{"compound": "amorphous In-Ga mixed oxide with a molar In-to-Ga ratio of 1:1", "system": "O atom (bonded to 2 In and 1 Ga; 3.34 Å from the defect) (the lower in coupling of 2 such) at an O vacancy with one H 3.4 Å away (charge -1; as H on metal; the missing O was bonded to 3 In and 1 Ga; the metals nearest to the vacant site are In at 1.5 Å, In at 2.0 Å, Ga at 2.2 Å, In at 3.3 Å and Ga at 3.6 Å)", "method": "LAK on r²SCAN geometries", "remark": "such values missed their lab check; a learned potential made the glass; metals trap two of the electrons, and in HSE06 such forms are almost never as stable as charge +1", "C_Q(¹⁷O) [MHz]": -4.22}
{"compound": "InGaZnO₄ (amorphous, surface OH: 6.9 nm⁻²)", "system": "band of the scissor of CH2 bonded to C and N (mixed with the antisymmetric deformation of CH3 bonded to C; 2 modes per cell) at the reacting site before the step O-SiH2(NEt2)* + H2O → O-SiH2(OH)* + HNEt2 (earlier: SiH2(NEt2)2 binds at O-H and loses NEt2 as HNEt2), A_cell = 1.2 nm²", "method": "DFT-PBEsol", "remark": "such values missed their lab check in r2SCAN+rVV10; one small patch, and a learned potential made the glass", "mean harmonic wavenumber weighted by IR intensity [1/cm]": 1425}
{"compound": "SiO2 on Si3N4", "system": "Si atom (bonded to 4 N at 1.73 to 1.80 Å; 1.7 Å from the defect's centre; 3.8 Å into the amorphous Si3N4 from the interface) at an N dangling bond (backed by two Si) (charge +1; spin moment 2 μB; 4.5 Å into the amorphous Si3N4 from the interface) in a stack", "method": "DFT-HSE06", "remark": "one small model of the interface; its carriers may lie in a trap of the stack's own; this charge may be bound only by the small cell", "IAO partial charge on Si in the ground state [e]": 1.48}
{"compound": "aqueous-phase attack of the HF₂⁻ ion that cleaves the Si–N bond of SiF₃-N(SiH₃)₂ (a cluster representing silicon nitride)", "system": "1 explicit waters beyond the reactants, c(etchant) = 1 mol/L, associative", "method": "LC-ωPBE-D3(BJ)/SMD//B3LYP-D4", "remark": "this method missed its lab check; with so few waters the barrier may be far off; ωB97M-V's Si-N barriers are far below those from measured etch rates", "activation free energy at 25 °C (largest rise from the reactants or any earlier minimum) [kJ/mol]": 49.4, "base-10 logarithm of the per-bond Eyring rate in s⁻¹ at 25 °C and an etchant concentration of 1 mol L⁻¹": 4.1}
{"compound": "clean InAs(110) surface", "system": "etch step (*As)2(*AsCl)InCl → the surface without it + InCl(g) (InCl leaving; once the site has reacted with 1 Cl2), A = 1.57 nm² per surface cell", "method": "r²SCAN+rVV10", "remark": "not checked against measurements; other bonds change too", "energy change of reaction through to fully separated products [eV]": 2.52, "desorption energy of the gaseous reaction product [eV]": 1.03}
{"compound": "CoSi₂(111) (bare, Si-Co-Si termination)", "system": "surface Co atom (bonded to 7 Si, and to P of the adsorbate; 2.0 Å below the adsorbate-free surface's top heavy atom) beside reacted PCl3 (split into P (on Co and Si), 2 × Cl (on Si) and Cl (on Co and Si)), θ = 0.91 nm⁻²", "method": "r²SCAN ΔSCF on r²SCAN+rVV10 geometries", "remark": "its lab check passed, but had no case like this; other products may be lower", "Co 2p3/2 core-level shift with respect to the substrate line [eV]": -0.04, "initial-state component of the Co 2p3/2 binding energy shift with respect to the substrate line [eV]": 0.33, "core-hole screening contribution to the Co 2p3/2 BE shift relative to the substrate signal [eV]": -0.37}
{"compound": "the aqueous equilibrium [V(H2O)6]³⁺ + H3SiO4⁻ ⇌ [V(H3SiO4)(H2O)5]²⁺ + H2O", "system": "ligand, in any protonation state: silicate", "method": "r²SCAN-D4/SMD//B3LYP-D4 with 12 explicit outer waters", "remark": "the same calculation in ωB97M-V/SMD missed its lab check; the method's mean absolute error on like measurements is 2.9 log units", "log K for binding at 25 °C": 5.6}
{"compound": "OH-terminated α-cristobalite SiO₂(101) with 4.9 OH nm⁻² as single silanols", "system": "reaction Ge-O-H* + Sn(NMe2)4 → Ge-O-Sn(NMe2)3* + HNMe2 (next cycle's ligand exchange; following O-H* + GeCl4 → O-GeCl3* + HCl and then O-GeCl3* + H2O → O-GeCl2(OH)* + HCl and then O-GeCl2(OH)* + H2O → O-GeCl(OH)2* + HCl and then O-GeCl(OH)2* + H2O → O-Ge(OH)3* + HCl; the grafted Ge is bonded to one O of the surface), lateral cell size 1.63 nm²", "method": "r²SCAN+rVV10", "slab HOMO energy vs. vacuum before reaction [eV]": -8.07, "vacuum-aligned lowest empty level of the slab before the surface reaction [eV]": -1.61, "transition-state shift in the cell's outward dipole with respect to the surface before the reaction step [e Å]": 0.61, "Hirshfeld (stockholder) charge of the reacting O atom in the transition structure [e]": -0.30}
{"compound": "five-coordinate site of α-AlF₃(011̄2)", "system": "ligand transfer F* + SiCl3(CH3) → Cl* + SiFCl2(CH3), which hands Cl to a top Al atom (originally bonded to 5 F), A = 1.92 nm² per surface cell", "method": "transition-state theory on HSE06-D3(BJ)//r²SCAN+rVV10", "remark": "r2SCAN+rVV10 missed its lab check on barriers; the products lie above the transition state", "log10 r (r in s⁻¹ per free site) from the gas phase at 1 Torr, 250 °C": 3.8, "log10 r (r in s⁻¹ per free site) from the gas phase at 1 Torr, 350 °C": 3.2, "lg(k/s⁻¹) at 150 °C, reactant already adsorbed": 8.0, "lg(k/s⁻¹) at 250 °C, reactant already adsorbed": 8.7, "lg(k/s⁻¹) at 350 °C, reactant already adsorbed": 9.3}
{"compound": "C on Si's site near the interface of SiO2 on the polar faces of 4H-SiC (model 3)", "system": "1.7 Å into the amorphous SiO2 from interface 1, the Si face, (0001), of 4H-SiC against SiO2, at a site bonded to 4 O", "method": "TASK", "remark": "one site in one model; shallow levels aren't counted", "lowest-formation-energy charge state with the Fermi level at the valence band edge of 4H-SiC [e]": 0.00, "stable charge state for EF at the 4H-SiC conduction band minimum [e]": -2}
{"compound": "initially clean bixbyite In₂O₃(111) after adsorption of 5.1 HBr/nm²", "system": "A = 1.78 nm² per surface cell", "method": "r²SCAN+rVV10", "remark": "a rebuilt layer, which a real surface needn't reach; from a provisional projection", "mean ICOHP in the unmodified structure for the back bonds to In that remain intact when surface O binds 1 added H and is lifted [eV]": -4.16, "ICOHP on the modified surface averaged over the intact backbonds to In neighbors of a raised surface O bearing 1 added H [eV]": -3.46}
{"compound": "α-quartz germanium(IV) oxide", "space_group": "P3₁21", "system": "palladium at an interstitial site (Pdᵢ), in the lowest-energy configuration along its migration path", "method": "DFT-PBEsol", "remark": "a rival form or path lies close; not checked against measurements", "relaxation volume for q = +2, EF at the VBM [Å³]": 6.6, "ΔV_rel (q = +2, EF = EC) [Å³]": 16.6}
{"compound": "C", "space_group": "Fd-3m", "system": "Al on C's site next to N on C's site, charge -1, Cs symmetry, atom: the defect's N, with 2 C and 1 Al as neighbours", "method": "DFT-r2SCAN", "on-site IFC along the stiffest principal axis (rest of the lattice fixed) [eV/Å²]": 57.5, "on-site IFC (intermediate axis, other atoms fixed) [eV/Å²]": 51.6, "lowest eigenvalue of the single-atom Hessian (all other atoms frozen) [eV/Å²]": 23.0}
{"compound": "freestanding monolayer h-BN", "system": "one impact of a neutral 5 eV H atom, normal incidence on a 0 K slab, aimed 0.1 Å off the highest B, the path missing an B at the top by 0.10 Å and an N at the top by 1.38 Å, z measured downward from the host's highest atom, negative above it", "method": "r²SCAN molecular dynamics", "remark": "one trajectory, not a mean", "projectile depth at 12.7 fs [angstrom]": -2.00, "projectile depth at 14.9 fs [angstrom]": -2.63}
{"compound": "a free-standing (111) film of 6 cation layers cut from polar orthorhombic (Pca21) ZrO2", "system": "polar axis c, with 1 × (OH⁻ added on the positive face and H⁺ added on the negative face), doped with 1 Sr for Zr and 1 O vacancy per 46 Å² cell, dopants in the outermost cation layer at the polarization's negative face", "method": "r²SCAN+rVV10", "remark": "not checked against measurements; includes a lasting rearrangement of the host", "solution energy E_sol referenced to NaCl-type SrO and monoclinic ZrO₂ [eV per Sr]": -1.302}
{"compound": "bare α-Al2O3(0001)", "system": "F atom (bonded to Si, and to Al of the surface) of intact adsorbed SiF2, coverage 0.73 per nm²", "method": "PBEsol ΔSCF on r²SCAN+rVV10 geometries", "remark": "not checked against measurements; partly dissociated, with a bond stretched by over 18%; at best metastable, as a reacted form is lower", "F 1s BE shift (reference: F attached to Si in SiF₂ vapor) [eV]": -1.50}
{"compound": "α-trisilicon tetranitride", "system": "yttrium on the silicon site (YSi), Wyckoff 6c, CN = 4 (N), d_avg = 1.74 Å", "method": "r²SCAN with HSE06 band edges", "remark": "the carriers may be the host's own; a charge may not be stable; this method missed its lab check", "lowest thermodynamically stable charge state [e]": -3}
{"compound": "ferroelectric Pca2_1 ZrO₂(001) film sandwiched between W(110) electrodes under short-circuit conditions", "system": "8 cation planes thick, bcc W strained to fit the film, abrupt single-domain model, polarization counted from cubic fluorite, with 1/2 O removed for each outermost cation at its top interface, polarized toward the top interface", "method": "RPBE on r²SCAN+rVV10 geometries", "remark": "the same calculation in HSE06 missed its lab check", "conduction-band offset from the electrode Fermi level (P away from the interface) [eV]": 1.33, "n-type SBH (polarization into the interface) [eV]": 1.17, "hole barrier Φh at the interface with negative bound polarization charge [eV]": 2.63, "hole barrier Φh at the interface with positive bound polarization charge [eV]": 2.79}
{"compound": "K_Sr–V_O co-doped perovskite SrZrO₃ (2 K_Sr and 1 V_O in 8 formula units)", "system": "most stable configuration found, stress-free, Pm symmetry, pseudocubic setting (a ≤ b ≤ c)", "method": "r²SCAN+rVV10", "remark": "not checked against measurements; the cell is polar, so this may be a frozen ferroelectric's response; includes local shifts around the defects", "polarization estimated from nominal ionic charges [μC cm⁻²]": 2.8}
{"compound": "amorphous Ga-Zn mixed oxide with a molar Ga-to-Zn ratio of 1:5", "system": "Zn atom (bonded to 4 O; 3.33 Å from the defect) at an O vacancy (charge +2; the missing O was bonded to 4 Zn; nearest metals Zn at 2.3 Å, Zn at 2.4 Å, Zn at 2.6 Å, Zn at 3.3 Å and Zn at 3.4 Å)", "method": "LAK on r²SCAN geometries", "remark": "such values missed their lab check; a learned potential made the glass; the sign means little, as η is near 1", "⁶⁷Zn quadrupolar coupling constant C_Q [MHz]": 18.4}
{"compound": "ZnEt2 adsorbed on GaN(10-10), with one NH2 on each top Ga and one H on each top N", "system": "intact molecule, surface coverage 1.01 nm^-2", "method": "r²SCAN+rVV10", "surface preparation energy (distortion to the adsorption geometry) [eV]": 0.72, "deformation energy of the adsorbate [eV]": 0.55, "interaction energy of the deformed adsorbate and surface [eV]": -2.14, "non-local dispersion part of the adsorption energy [eV]": -0.47}
{"compound": "gaseous IrFCl2", "system": "name: dichlorofluoroiridium", "method": "G0W0@ωB97X-D3(BJ)//ωB97X-D3(BJ)", "remark": "not checked against measurements", "binding energy of the occupied level numbered 13 from the HOMO, degenerate sets counted once [eV]": 14.1, "binding energy of the occupied level numbered 14 from the HOMO, degenerate sets counted once [eV]": 14.4, "binding energy of the occupied level numbered 15 from the HOMO, degenerate sets counted once [eV]": 14.6, "binding energy of the occupied level numbered 16 from the HOMO, degenerate sets counted once [eV]": 14.9, "binding energy of the occupied level numbered 17 from the HOMO, degenerate sets counted once [eV]": 15.0, "binding energy of the occupied level numbered 18 from the HOMO, degenerate sets counted once [eV]": 15.4}
{"compound": "uncovered, distorted (100) face of TaN in its cubic phase", "system": "Cl atom (in Cl2Ge; bonded to Ge, and to Ta of the surface; one of 2 alike) of reacted GeCl4 (split into Cl2Ge (on Ta) and 2 × Cl (on Ta)), θ = 0.65 nm⁻²", "method": "r²SCAN ΔSCF on r²SCAN+rVV10 geometries", "remark": "its lab check passed, but had no case like this; the thin slab distorts; the surface is metastable, as it has a lower form; the slab is probably too thin, so it may be 0.4 eV off; other products may be lower", "BE(Cl 2p3/2) relative to the Fermi edge with single-line experimental calibration [eV]": 198.90}
{"compound": "4H-SiC(112̄0) with 14.9 Cl per nm² adsorbed onto the initially bare surface", "system": "reaction 1/2 Cl2(g) → Cl(surface), A = 1.07 nm² per surface cell", "method": "HSE06//r²SCAN+rVV10", "remark": "r2SCAN+rVV10 missed its lab check on metals; a rebuilt layer, which a real surface needn't reach", "integral reaction energy at this coverage, averaged from zero coverage [eV]": -1.69, "mean ΔE_rxn from 11.2 nm⁻² up to this coverage [eV]": -1.37}
{"compound": "clean Cu(111) surface", "system": "surface Cu atom (bonded to 3 Cu, and to C of the adsorbate; 1.9 Å above the adsorbate-free surface's top heavy atom) beside the adsorbed product of the step AlMe* → Al* + Me* (earlier: AlMe3 monomer dissociates at its bond to Me, then the fragment gives Me to the face), θ = 1.14 nm⁻²", "method": "r²SCAN+rVV10", "remark": "the product may have lower forms", "smallest bond length d(Cu–Cu) [angstrom]": 2.38, "longest Cu–Cu bond [angstrom]": 2.41, "substrate–adsorbate bond distance d(Cu–C) [angstrom]": 1.91}
{"compound": "amorphous SiO₂ with an amorphous HfO₂ overlayer", "system": "added F atom (bonded to 1 Si at 1.63 Å and 1 Hf at 2.34 Å with an angle of 124°; 0.1 Å into the amorphous HfO2 from the interface) at an O vacancy with added 2 F (charge 0; 0.5 Å into the amorphous HfO2 from the interface) in a stack", "method": "PBEsol ΔSCF on HSE06 geometries", "remark": "atoms' shifts narrowly missed their lab check; one small model of the interface; includes a wider rearrangement of the stack", "F 1s core-level binding energy referenced to the a-HfO₂ VBM (calibrated against one experimental line) [eV]": 685.78}
{"compound": "chlorine-assisted abstraction NH₃* + Cl* → NH₂* + HCl* on Ir(111) precovered with 7.8 Cl per nm²", "system": "lateral cell area: 1.03 nm²", "method": "rev-vdW-DF2", "remark": "the barrier may be too high, as the path starts above the reactants' lowest state; the layer rearranges into a higher form than its reference, and a lower one may exist; the search may have missed a lower arrangement of the layer", "N-H bond length in the transition state (breaking bond) [angstrom]": 2.52, "dTS(H-Cl), forming bond [angstrom]": 1.30, "ν_imag of the transition state (magnitude, slab frozen) [1/cm]": 213, "net atomic Bader charges summed over the adsorbate in the transition state [e]": -0.11, "ΔE_ZPE‡ for the forward reaction [eV]": -0.21}
{"compound": "amorphous In-Ga oxide (In:Ga = 2:1)", "system": "In atom (bonded to 5 O; 3.69 Å from the defect) at interstitial H (charge -1; as H on metal; nearest metals In at 1.8 Å, In at 1.8 Å, Ga at 3.0 Å, Ga at 3.1 Å and In at 3.3 Å)", "method": "DFT-r2SCAN", "remark": "not checked against measurements; a learned potential made the glass; usually not the lowest form at this charge; without the cell's charged background, about 0.2 eV higher per unit of positive charge; with the core hole its sign may differ", "In 1s BE shift (initial state only) vs. mean In BE of the defect-free film [eV]": -0.01, "initial-state ΔBE(In 1s) vs. the same atom without the defect [eV]": -0.02}
{"compound": "[WO₂(C₂HO₄)(C₂O₄)(OH)]²⁻ dissolved in water", "system": "distorted octahedral, singlet, ligand bound by 3 carboxyl O, protonated at carboxyl O; ligand, in any protonation state: oxalate", "method": "B3LYP-D4/C-PCM with no outer waters", "bond length r(O-H) at the H bearing the most positive charge [angstrom]": 0.982, "zero-point energy correction [kJ/mol]": 220.7, "CN(W)": 6}
{"compound": "hexagonal MoP (molybdenum monophosphide)", "space_group": "P6̄m2", "system": "lithium diffusion via vacancies, substitutional on the Mo site, paired with V_Mo", "method": "PBEsol on r²SCAN geometries", "remark": "the same calculation in r2SCAN missed its lab check; a structure wasn't relaxed in its final electronic state; a saddle isn't fully relaxed", "extrinsic diffusion activation energy (fixed vacancy concentration) [eV]": 3.96}
{"compound": "monoclinic HfO2", "space_group": "P21/c", "system": "Ca on Hf's site next to W on Hf's site, charge -1, spin 1/2, about C1 symmetry, nucleus: O with 1 W at 1.91 Å, 1 Hf at 2.03 Å and 1 Ca at 2.22 Å, 1.91 Å from the atom with the most spin", "method": "PBEsol on HSE06 geometries", "remark": "the sign means little, as η is near 1", "nuclear quadrupole coupling constant of ¹⁷O [MHz]": 2.81}
{"compound": "reaction (Cp)* → cyclo[CCHCHCHCH]* + H* on Co/Si-terminated CoSi(100) precovered with 15.4 Si per nm²", "system": "lateral cell area: 1.17 nm²", "method": "RPBE//rev-vdW-DF2", "remark": "not checked against measurements; the surface itself rearranges; the layer rearranges into a higher form than its reference, and a lower one may exist", "reaction energy E_rxn, non-interacting separate adsorbates [eV]": 0.34}